Compound & System & Method & Remark & Energy of the heaped or upright form less the flat-lying form [eV] \\
\hline
Nb_6/TiN(111)-Ti (clean surface, Ti-terminated) & unreacted with the surface & PBEsol & the same calculation in r2SCAN+rVV10 missed its lab check; a larger cell may hold a lower, longer shape; the slab's magnetism may be an artefact & 0.23 \\